Calculated properties

Calculations on Mg2SnSiO6 (R3, rhombohedral) (+1.5% (0001) biaxial strain) with PBE yield a strain perpendicular to the (0001) plane of -0.775 %.
Calculations on SbVAs2F2 (P-6m2, hexagonal) (-3% (0001) biaxial strain) with PBE+D3(BJ) yield a strain perpendicular to the (0001) plane of 0.993 %.
With PBEsol, we obtain for CaCdZnO3 (P3m1, trigonal) (-4.5% (0001) biaxial strain) a strain perpendicular to the (0001) plane of 4.611 %.
Calculations on TiNbV2N4 (P3m1, trigonal) (-1.5% (0001) biaxial strain) with PBEsol yield a strain perpendicular to the (0001) plane of 0.609 %.
With PBE, we obtain for SnSi7C8 (R3m, rhombohedral) (-0.5% (0001) biaxial strain) a strain perpendicular to the (0001) plane of 0.108 %.
With PBEsol, we obtain for ScAlN2 (P-3m1) (+0.75% biaxial strain in the (0001) plane) a strain perpendicular to the (0001) plane of -0.254 %.
With PBEsol, we obtain for MgCd3Zn4O8 (P3m1, trigonal) (+1% (0001) biaxial strain) a strain perpendicular to the (0001) plane of -1.071 %.
With PBEsol, we obtain for CaCu5-type LaNi5 (+1.6% (0001) biaxial strain) a strain perpendicular to the (0001) plane of -1.194 %.
With r2SCAN, we obtain for Co3Ni4Cu3 (P3m1, trigonal) (+1% (0001) biaxial strain) a strain perpendicular to the (0001) plane of -0.583 %.
Calculations on CoNiSi4 (R-3m, rhombohedral) (+3% (0001) biaxial strain) with PBEsol (remark: doubtful) yield a strain perpendicular to the (0001) plane of -1.730 %.
Calculations on ReMoS2Te2 (P3m1) (+1.6% biaxial strain in the (0001) plane) with PBE+D3(BJ) yield a strain perpendicular to the (0001) plane of -1.103 %.
Calculations on NbW4MoC6 (P-6m2, hexagonal) (-3% (0001) biaxial strain) with PBEsol yield a strain perpendicular to the (0001) plane of 1.237 %.